{"compound": "LiNbMoO₆", "space_group": "No. 146", "method": "PBE", "low-frequency dielectric constant": 30.7}